First-principles data

r2SCAN+rVV10 predicts that NH₄NiWSe₄ (P1, #1) has a hull distance of 43 meV atom⁻¹, a cohesive energy of the solid of 3.85 eV per atom, a calculated density of 5.08 g cm⁻³ and a formation enthalpy with spin-orbit coupling of -0.364 eV per atom. DFT (r2SCAN) gives filled skutterudite Ru₄PrP₁₂ a ħω_p of 1.57 eV, an RMS Fermi velocity of 2.19 ×10⁵ m/s and a product of resistivity and mean free path of 52.5 ×10⁻¹⁶ Ω m². DFT (r2SCAN) gives the Mössbauer signal from 121Sb nuclei in AuPtSrSb₂ (P2₁/m, #11) a mean isomer shift δ with respect to InSb of 0.03 mm/s. DFT (r2SCAN) gives Ti₂Ca₂O₅Se₂ (C2/m, #12) a shear modulus of elasticity of 41.7 GPa, a Young modulus of 108 GPa, a Poisson coefficient of 0.30, a calculated density of 3.89 g cm⁻³, a bulk modulus −V(∂P/∂V) of 83.5 GPa and a universal anisotropy index A^U of 2.2. DFT (r2SCAN) gives Sc4AsS3 (Cmmm) an average imaginary part of the interband relative permittivity (800–2500 nm) of 3.9. DFT (r2SCAN) predicts that MnUB₄ (Pbam, #55) has a Bader volume averaged over U sites of 16.5 Å³, a Bader volume averaged over Mn sites of 9.5 Å³ and a Bader volume averaged over B sites of 8.0 Å³. DFT (r2SCAN) predicts that Ag₂Pd₅Nb (I4/mmm, #139) has a B0 of 163 GPa. hybrid DFT (HSE06) gives RbSr2IrO5 (Immm) a calculated band gap Eg of 1.36 eV. DFT (r2SCAN) predicts that Li2Mg6Pd (P-3m1) has a real part of the dielectric function at 633 nm of -20 and an ε2 at 633 nm of 19. r2SCAN+rVV10 shifted to the HSE06 gap predicts that C₁₅H₁₇N₃O (P-1, #2) has a refractive index at 35° from [001] at a wavelength of 589 nm of 1.64, a refractive index n at 9° from [010] (λ = 589 nm) of 1.92 and a n (λ = 589 nm, E at 46° to a) of 2.05. r2SCAN+rVV10 gives C₁₆H₁₂K₂O₆ (P2₁/c, #14) a 46 component of the elastic stiffness tensor in Voigt notation of 0.6 GPa. DFT (r2SCAN) gives In₄Pd₄Ba₃ (Immm, #71) an unscreened Drude plasma energy of 3.35 eV, a lowest unscreened intraband plasma energy over electric-field directions of 2.86 eV, a lowest plasmon frequency of 10.96 eV, a localised surface plasmon Q factor (−ε1/ε2) for 633 nm light of 0.19, a solar absorptance of an opaque sample of 45 % and a visible light transmittance of a 10 nm film of 34 %. DFT (r2SCAN) gives CoFe₂Cr (P4/mmm, #123) a shortest Cr–Fe bond length of 2.54 Å and a shortest Fe–Co bond length of 2.54 Å. DFT (r2SCAN) gives VHfSb (I4/mmm, #139) a modulus of the V atomic spin moment with SO coupling of 1.22 μ_B. DFT (r2SCAN) predicts that HfTiAs2 (P63mc) has an Im ε_inter at ħω = 0.5 eV of 54, an Im ε_inter at ħω = 0.75 eV of 45, an Im ε_inter at ħω = 1 eV of 37, an Im ε_inter at ħω = 1.25 eV of 31, an Im ε_inter at ħω = 1.5 eV of 25 and an Im ε_inter at ħω = 2 eV of 16. DFT (r2SCAN) gives Zn₃CuCa₂ (Fmmm, #69) a calculated band gap Eg of 0.00 eV.